Calculated properties

At the r2SCAN ΔSCF on HSE06 geometries level, a Si atom (bonded to 1 O at 1.64 Å and 3 Si at 2.35 to 2.38 Å; bonded to the added O; 1.1 Å into the Si from the interface) at an N dangling bond (backed by two Si) with O in place of the N (charge 0; 0.1 Å into the amorphous SiO2 from the interface) in a stack of model of the nitrided Si(110)–SiO2 interface (remark: atoms' shifts narrowly missed their lab check; one small model of the interface; the frozen core made Si's shifts 12% too large in test molecules) shows a XPS binding-energy shift of Si 2p from the same atom's defect-free value of 0.45 eV. At the r2SCAN ΔSCF on HSE06 geometries level, a Si atom (bonded to 1 O at 1.68 Å and 2 Si at 2.41 Å; 2.2 Å from the defect's centre; 0.2 Å into the Si from the interface) at an O vacancy with added 2 H (charge +2; 1.4 Å into the amorphous HfO2 from the interface) in a stack of Si(001)–HfO2 interface (remark: atoms' shifts narrowly missed their lab check; one small model of the interface; the passivant doesn't stay bonded at the defect; the frozen core made Si's shifts 12% too large in test molecules) shows a XPS binding-energy shift of Si 2p from the same atom's defect-free value of -0.55 eV.